First-principles data

compound, symmetry, case, method, remark, result
Br₂ adsorbed on a β-Si₃N₄(0001) surface terminated with 6.0 NH₂ nm⁻² and 6.0 NH nm⁻², -, associative (non-dissociative) adsorption at 0.67 nm⁻², RPBE-D3//r2SCAN+rVV10, not checked against measurements, adsorption energy (negative if bound) -0.88 eV
Ru(CH2CHCHCH)(PhEt) adsorbed on Ru(10-15), -, PhEt: ethylbenzene, RPBE//rev-vdW-DF2, the same calculation in rev-vdW-DF2 missed its lab check, "formation energy (against Ru(s), CH4(g) and H2(g)) 12.19 eV"
amorphous InGaZnO₄ quenched at 3 K/ps, -, "In atom (bonded to 5 O; 3.61 Å from the defect) at an O vacancy holding one H (charge -1; as H on metal; the missing O was bonded to 1 In, 1 Ga and 1 Zn; nearest metals In at 1.7 Å, Ga at 1.8 Å, Zn at 2.1 Å, Zn at 2.8 Å and Ga at 3.1 Å)", r2SCAN, "such values missed their lab check, which had only other elements; a learned potential made the glass; metals trap two of the electrons, and in HSE06 such forms are almost never as stable as charge +1", quadrupole coupling C_Q of ¹¹⁵In 418 MHz; field-gradient asymmetry η 0.23
Cu(111) (clean surface), -, "reaction HfCp(NMe2)3 → C11H22HfN3* + H* (by C-H scission; HfCp(NMe2)3 = (cyclopentadienyl)tris(dimethylamido)hafnium) at a full inhibitor layer of aniline (bound by aniline → C6H6N* + ½ H2; 5.4 per nm²), less one molecule per cell,, simulation cell cross-section 1.48 nm²", r2SCAN+rVV10, not checked against measurements; an unconfirmed saddle, "transition-state energy (relative to the separated reactants) 1.69 eV; activation barrier (from the adsorbed state) 2.29 eV; shift of the transition-state energy by the inhibitor (inhibited less uninhibited surface, each at its best site) 2.33 eV"
"Bi adatom on porous free-standing graphene lacking one six-atom ring, the 6 dangling-bond edge atoms each capped by one F", -, -, RPBE on r2SCAN+rVV10 geometries, "the same calculation in r2SCAN+rVV10 missed its lab check; the highest hop lies on one face, not in the crossing", energy relative to the free atom (at the transition state for passing through) 1.41 eV; energy relative to an adatom on the pristine sheet (at the transition state for passing through) 1.30 eV
ZnTe (zinc telluride), -, O interstitial defect, r2SCAN+rVV10 with HSE06 band edges, "a lower state may be missing; spin-orbit coupling matters here, and is left out", transition level above valence band (0/-2) 1.22 eV; transition level below conduction band (0/-2) 1.10 eV
4H-silicon carbide, -, "complex of a H interstitial defect and a Si vacancy, 4H polytype, charge 0, spin 3/2, on the hexagonal site of Si, about C3v symmetry, nucleus: C with 3 Si at 1.84 to 1.85 Å, with the most spin, mean of 3 alike", HSE06, a state with opposed spins is lower; not HSE06's ground state, principal ¹³C hyperfine value (smallest in size) 11.4 MHz; principal ¹³C hyperfine value (middle in size) 11.6 MHz; principal ¹³C hyperfine value (largest in size) 75.8 MHz; core-polarization part of the isotropic ¹³C hyperfine coupling -24.7 MHz
gas-phase reaction MoEt4 → MoHEt3 + C2H4, -, -, ωB97M-V//PBE0-D3(BJ), not checked against measurements, activation enthalpy at 298 K (one step) 130.6 kJ/mol; Gibbs energy of activation at 298 K and 1 bar (one step) 144 kJ/mol; Gibbs energy of activation at 500 K and 1 bar (one step) 150 kJ/mol; Gibbs energy of activation at 700 K and 1 bar (one step) 155 kJ/mol
B in place of Ga paired with Sc in place of Ga at the 180° domain wall on (10-10) in wurtzite GaN, -, "the zigzag inversion boundary IDB*, charge 0, defect at (0.333, 0.667, 0) and (-0.333, 0.333, -0.5) of the non-polar parent's cell, one defect per 99 Å² of wall", r2SCAN+rVV10, -, shortest bond of Sc (in its preferred domain) 2.04 Å; Bader charge of Sc (in its preferred domain) 1.90 e
reaction 3 MoO2I2(g) + 4 CO(g) → Mo(s) + 2 MoOI3(g) + 4 CO2(g), -, -, r2SCAN+rVV10//rev-vdW-DF2, "this method missed its lab check, putting depositions too far uphill", electronic reaction energy -3.40 eV; reaction free energy with each gas at 1 bar (200 °C) -2.21 eV; reaction free energy with each gas at 1 bar (300 °C) -2.02 eV; reaction free energy with each gas at 1 bar (400 °C) -1.83 eV
Fe2 cluster adsorbed on clean TiN(100), -, "putative global minimum, unreacted with the surface", RPBE, the same calculation in r2SCAN+rVV10 missed its lab check, binding energy per atom against isolated adatoms (positive if bound) 0.53 eV; energy to detach one atom as an isolated adatom 1.06 eV; energy per atom relative to the bulk metal 1.88 eV; binding energy per atom against free atoms (positive if bound) 2.39 eV
reaction NiCp2* + H* → Ni(Cp)* + CpH* on Si-terminated NiSi2(111), -, -, harmonic transition-state theory on rev-vdW-DF2, "this method missed its lab check on barriers; the path may rise further; only an estimate, as no saddle converged", "log10 of the forward rate constant in s⁻¹ (200 °C, per site at unit coverages) 6.6; log10 of the forward rate constant in s⁻¹ (300 °C, per site at unit coverages) 7.9; log10 of the forward rate constant in s⁻¹ (400 °C, per site at unit coverages) 8.7; log10 of the backward rate constant in s⁻¹ (300 °C, per site at unit coverages) -10.0"
atomic Cl adsorbed on Si-terminated tetragonal MoSi2(112) precovered with 12.1 O per nm², -, 1.24 nm² cell, RPBE//rev-vdW-DF2, the same calculation in rev-vdW-DF2 missed its lab check on clean surfaces; the surface itself rearranges; the layer has a lower arrangement that the search missed; may include a further rebuilding of the surface, adsorption energy (negative if bound) -2.96 eV; change in adsorption energy from the clean surface (positive if weaker) 0.49 eV
"indium zinc oxide (amorphous, 1 In per 5 Zn)", -, "Zn atom (bonded to 4 O; 3.32 Å from the defect) at an O vacancy holding one H (charge +1; as H on metal; the missing O was bonded to 1 In and 4 Zn; nearest metals Zn at 1.8 Å, Zn at 2.2 Å, In at 2.2 Å, Zn at 2.6 Å and Zn at 2.7 Å)", r2SCAN, such values missed their lab check; a learned potential made the glass, quadrupole coupling C_Q of ⁶⁷Zn -10.0 MHz; field-gradient asymmetry η 0.89
InP (indium phosphide), -, "In vacancy, charge -1, spin 1, about C2v symmetry, nucleus: P with 3 In at 2.56 Å, with the most spin, mean of 2 alike", r2SCAN on HSE06 geometries, "a lower, rearranged state exists; the ground state is unsure; the isotropic part lacks core polarization", isotropic ³¹P hyperfine coupling a 190 MHz; axial ³¹P hyperfine coupling b (A∥ = a + 2b) 109 MHz
"SiO₂ (amorphous, ordinary density, from bond switching)", -, "reaction Si-O + HF → Si-F + H-O of one molecule with one Si-O bond, for one representative 1.62 Å Si–O bond, attacked Si coordinated by 4 O, leaving O by 2 Si, Si–O–Si angle 157°", transition-state theory on r2SCAN+rVV10, not checked against measurements; the glass is a bond-switching model; no tunnelling or back reaction, "log10 of the prefactor in s⁻¹ (including the zero-point term, 25 °C) 12.9; log10 of the rate constant in s⁻¹ (once the molecule is beside the bond, 400 °C) 0.5; log10 of the rate per bond in s⁻¹ (in equilibrium with the gas at 1 bar, 400 °C) -3.8; log10 of the prefactor in s⁻¹ (including the zero-point term, 400 °C) 12.3; log10 of the rate constant in s⁻¹ (once the molecule is beside the bond, 900 °C) 5.3; log10 of the rate per bond in s⁻¹ (in equilibrium with the gas at 1 bar, 900 °C) 0.1"
"indium gallium oxide (amorphous, 3 In per 1 Ga)", -, "Ga atom (bonded to 4 O; 3.18 Å from the defect) at interstitial H (charge -1; as H on metal; nearest metals In at 1.9 Å, In at 2.0 Å, Ga at 2.8 Å, Ga at 3.2 Å and In at 3.4 Å)", HSE06 on r2SCAN geometries, "such values missed their lab check; a learned potential made the glass; usually not the lowest form at this charge; the sign means little, as η is near 1", quadrupole coupling C_Q of ⁷¹Ga -18.5 MHz
gaseous Ti(NEtMe)⁻, -, "triplet, anion of: (ethylmethylamido)titanium", ωB97X-D3(BJ), -, Ti-N distance 1.995 Å
niobium–palladium neutral-atom pair in isolation, -, for the lowest-energy unrestricted determinant found, scalar-relativistic CCSD(T), "less sure, as one determinant describes the pair poorly; unlike r2SCAN's", net number of unpaired spins (0.6 Å apart) 3
O site occupied by H in a stack of amorphous Al₂O₃ between two W(110) contacts with an extra 6.2 O per nm², -, "N = 8.8×10¹³ cm⁻², 1.5 Å from the electrode's outermost plane at interface 1, site with 1 Al and 3 W bonds", HSE06, one site in one model; the defect moves or rebonds away from this site; unstable Bader basins, number of Bader electrons that the electrode gains from the defect 0.63; Bader charge of the H atom -0.60 e
the reaction cyclo[CCCH2CH2CCHCHCH2]* → cyclo[CCCH2CHCCHCHCH2]* + H* on Rh(211), -, -, rev-vdW-DF2, -, C-H distance in the transition state (breaking bond) 1.59 Å; magnitude of the transition state's imaginary frequency (rigid slab) 827 cm-1; net Bader charge on the adsorbate in the transition state -0.57 e; zero-point correction to the forward barrier -0.14 eV
reaction Ir(EtCp)* + H* → Ir* + EtCpH* on Si-terminated IrSi(011) (axes b < a < c), -, EtCpH: 1-ethylcyclopentadiene, rev-vdW-DF2, "this method missed its lab check; the saddle is only one stage's, and another may be higher; a much lower path may exist; DFT didn't follow the whole path", activation barrier from the separately adsorbed reactants 2.48 eV
AlN (aluminum nitride), -, "B interstitial defect, +1 charge state, excluding phonon scattering by free carriers, isotropic average", r2SCAN + T-matrix and Boltzmann transport, this method missed its lab check on dopants that give free carriers; the defect's scattering is probably a little low, threshold defect concentration (lowering the lattice thermal conductivity at 300 K by 10%) 5.2e+18 cm⁻³; threshold defect concentration (lowering the lattice thermal conductivity at 300 K by 50%) 8.4e+19 cm⁻³
HCHO adsorbed on Al-terminated RuAl(100), -, -, rev-vdW-DF2, this method missed its lab check on binding energies, harmonic free energy of adsorption at 10 Pa (200 °C) -0.64 eV; harmonic free energy of adsorption at 10 Pa (300 °C) -0.38 eV; harmonic free energy of adsorption at 10 Pa (400 °C) -0.14 eV
ζ-niobium pentoxide, -, Sn-on-Nb substitution, r2SCAN with HSE06 band edges + a polaron self-interaction correction, a charge may not be stable; this method missed its lab check on levels, zero phonon line (electron capture at charge 0) 3.06 eV; relaxation energy (electron capture at charge 0) 1.29 eV; mean phonon energy (electron capture at charge 0) 50 meV; lower bound on the Huang Rhys factor (electron capture at charge 0) 25.5; classical barrier to nonradiative capture (electron capture at charge 0) 0.61 eV; emission width at 300 K (electron capture at charge 0) 0.69 eV
Si (silicon), -, "Sc substitutional, total spin moment of 0 μB in the +1 charge state and 1 μB in the 0 charge state, with a metastable structure in the 0 charge state", r2SCAN, "it has rearranged away from the named sites; other motions may carry the capture; such barriers missed their lab check, and real ones can be far lower", Marcus capture barrier (electron capture at charge +1) 0.62 eV
wurtzite GaN alloyed with B at 16.7% of the cation sites, -, "zero stress, single Ga₄₀B₈N₄₈ SQS, monodomain state", r2SCAN+rVV10, -, clamped-ion elastic constant C33 502 GPa
a-InGaZnO (In:Ga:Zn = 10:1:1), -, "O atom (bonded to 4 In; 3.41 Å from the defect) at an O vacancy holding one H (charge -1; as H on metal; the missing O was bonded to 3 In; nearest metals In at 2.1 Å, In at 2.2 Å, In at 2.3 Å, In at 2.6 Å and In at 3.6 Å)", r2SCAN, "not checked against measurements; a learned potential made the glass; it may ionize in a larger cell; metals trap two of the electrons, and in HSE06 such forms are almost never as stable as charge +1; without the cell's charged background, about 0.2 eV higher per unit of positive charge; with the core hole its sign may differ", initial-state O 1s binding-energy shift (relative to its element's mean in the defect-free film) -0.11 eV; initial-state O 1s binding-energy shift (relative to the same atom without the defect) 0.11 eV
monoclinic HfO2, P21/c, In on Hf's site, r2SCAN, -, "distance from the In atom to its nearest neighbour, O (charge +1) 2.08 Å; displacement of the In atom from the lattice site (charge +1) 0.14 Å; distance from the In atom to its nearest neighbour, O (charge 0) 2.11 Å; displacement of the In atom from the lattice site (charge 0) 0.12 Å; distance from the In atom to its nearest neighbour, O (charge -1) 2.11 Å; displacement of the In atom from the lattice site (charge -1) 0.05 Å"
gas-phase reaction MoOF4 + Si(NH2)(OSiH3)3 → Mo(OSi(OSiH3)3)(NH2)F4, -, second reactant: a molecular model of an amino group on oxide; surface modeled: silicon oxynitride, transition-state theory with Eckart tunneling on ωB97M-V//ωB97X-D3(BJ), not checked against measurements, "log10 of the reaction probability per collision (100 °C, high-pressure limit) -19.8; log10 of the reaction probability per collision (200 °C, high-pressure limit) -17.2; log10 of the reaction probability per collision (300 °C, high-pressure limit) -15.4; log10 of the reaction probability per collision (400 °C, high-pressure limit) -14.1"
CH3CHCH adsorbed on Co/Si-terminated CoSi(100), -, -, rev-vdW-DF2, this method missed its lab check, formation energy (against CH4(g) and H2(g)) 1.83 eV
gas-phase dissociative ionization e⁻ + SiH(vinyl) → Si(vinyl) + H⁺ + 2 e⁻, -, -, r2SCAN-D4//ωB97X-D3(BJ), not checked against measurements, thermochemical threshold energy at 0 K 16.62 eV